At the r2SCAN+rVV10 level, a surface Ir atom (bonded to 9 Ir, and to Cl and W of the adsorbate; 0.1 Å above the adsorbate-free surface's top heavy atom) beside reacted WOCl4 (split into Cl3OW (on Ir) and Cl (on Ir)) on adsorbate-free Ir(111) (coverage 0.98 per nm²) (remark: other products may be lower) shows a min. Ir-Ir bond distance of 2.68 Å, a length of the longest iridium–iridium bond of 2.79 Å, a length of the Ir-Cl bond to the adsorbed species of 2.45 Å and a length of the Ir-W bond to the adsorbed species of 3.03 Å.